We ran HSE06 ΔSCF on r2SCAN+rVV10 geometries on a surface Zn atom (bonded to 3 O, and to O of the adsorbate; level with the adsorbate-free surface's top heavy atom) beside intact adsorbed MeOH on bare wurtzite ZnO(10-10) (coverage 0.75 per nm²) (remark: its calibration, in a metal, may not carry over) and found that its Zn 2p3/2 binding energy (referenced to the vacuum level of the adsorbate-free surface, calibrated to one measured line) is 1026.36 eV.